{"compound": "Ga dangling bond (backed by three N) with Si in place of the Ga near the interface of Al2O3 on Al0.25Ga0.75N(0001)", "system": "0.8 Å into the Al0.25Ga0.75N from its (0001) gallium-face interface with Al2O3 (interface 1)", "method": "hybrid DFT (HSE06)", "remark": "one site in one model; the defect moves or rebonds away from this site; its depth differs with its charge; this method missed its lab check", "(+2/+1) charge transition level above the VBM of Al0.25Ga0.75N [eV]": 2.35}